amorphous phase of InGaZnO4 (3 K/ps quench), Zn atom (bonded to 4 O; 2.51 Å from the defect) at interstitial H (charge -1; as a hydroxyl; nearest metals Ga at 2.4 Å, Zn at 2.5 Å, Zn at 2.6 Å, In at 2.7 Å and In at 2.8 Å)
functional: r2SCAN meta-GGA
remark: not checked against measurements; a learned potential made the glass; metals trap two of the electrons, and in HSE06 such forms are almost never as stable as charge +1; includes a lasting rearrangement of the glass; without the cell's charged background, about 0.2 eV higher per unit of positive charge; with the core hole its sign may differ
initial-state Zn 1s binding-energy shift (relative to its element's mean in the defect-free film): 0.20 eV
initial-state Zn 1s binding-energy shift (relative to the same atom without the defect): -0.11 eV